First-principles data

| compound | case | functional | remark | binding energy to the surface (negative if bound) [eV] |
|---|---|---|---|---|
| HfCl4 adsorbed on bare α-quartz SiO2(0001), closed by siloxane bridges | coverage 0.70 per nm², intact | r²SCAN+rVV10 | not checked against measurements | -0.39 |